DFT results

crystal  symmetry  case  theory  remark  surface formation energy [J m-2]
orthorhombic K2Pd3S4 (potassium palladium sulfide)  Fddd  (001) face  r²SCAN+rVV10  -  0.2
rhombohedral NaAsTe2  R-3m  (11-26) face  r²SCAN+rVV10  -  0.4
orthorhombic GdScO3 (gadolinium scandium oxide)  Pnma  (100) face  r2SCAN  -  1.4
orthorhombic intermetallic TaMo7  Immm  (010) face  r2SCAN  -  3.0
Ta4SiC2  Cmcm  (130) surface  r2SCAN  -  1.9
hexagonal Sr4Cd3Si5 (strontium cadmium silicide)  P-6m2  (0001) face  r2SCAN  -  0.9
Cr8Re  I4/mmm  (310) surface  r2SCAN  -  2.8
hexagonal intermetallic PaPt2Al  P63/mmc  (10-13) face  r2SCAN  -  1.7
ScNi2Al  Fm-3m  (331) surface, no spin  r²SCAN+rVV10  -  2.0
Fe5Ir  Cmmm  (112) surface  r2SCAN  -  2.7
orthorhombic Ti5P3 (titanium phosphide)  Pnma  (010) face  r2SCAN  -  1.7
orthorhombic intermetallic Nd2Pt3Sn5  Cmc21  (021) face  r2SCAN  -  0.9
BaTaSe3  P63/mmc  (21-30) surface  r2SCAN  perhaps lowered by a distortion  0.3
TbNi2Si2  I4/mmm  (001) surface, no spin  r2SCAN  -  1.9
hexagonal V2IrC (vanadium iridium carbide)  P63/mmc  (10-10) face  r2SCAN  -  2.6
Li3SbO4  P2/c  (10-1) surface  r2SCAN  -  0.9
monoclinic Cd2Sn2As3P  C2  (20-1) face  r2SCAN  -  0.6
Zn4OS3  P-43m  (110) surface  r2SCAN  -  0.5
Li3YMg4  Im-3m  (110) surface  r2SCAN  -  0.5
orthorhombic MgNb3N4 (magnesium niobium nitride)  Cmmm  (201) face  r2SCAN  -  1.3
tetragonal intermetallic Hf2Co  I4/mcm  (310) face  r2SCAN  -  2.1
tetragonal Hf4GaSi (hafnium gallium silicide)  P4/mcc  (102) face  r2SCAN  -  2.3
orthorhombic Zr4C3O  Cmmm  (010) face  r2SCAN  -  1.6
tetragonal Ta2NbB2 (tantalum niobium boride)  P4/mbm  (201) face  r2SCAN  -  3.1
TaRu3  Pm-3m  (110) surface  r2SCAN  -  2.8
ZnMo8O10  I41md  (101) surface  r2SCAN  -  2.0
trigonal CdSb2O6  P-31m  (0001) face  r2SCAN  may be polar  1.7
monoclinic intermetallic Fe3Co7  C2/m  (201) face  r²SCAN+rVV10  -  3.0
K2TiTeS2  Cmcm  (110) surface  r²SCAN+rVV10  -  0.3
HfIr2Zn  Fm-3m  (100) surface  r2SCAN  -  2.6
Ag2CrCl6  P-1  (101) surface  r²SCAN+rVV10  -  0.3
rhombohedral intermetallic Li2Ca2Cu15  R-3m  (01-15) face  r2SCAN  -  1.4